compound & symmetry & system & functional & remark & result \\
\hline
tetragonal IrAgCuAl9 intermetallic & P4mm & (001) plane strained biaxially by +2.25%, remaining dimensions unchanged & DFT-PBE & doubtful & elastic strain energy 10.93 meV/atom \\
monoclinic SSe4Sn3Te & Cm & - & DFT-PBEsol & - & V/N 26.2 Å³ per atom \\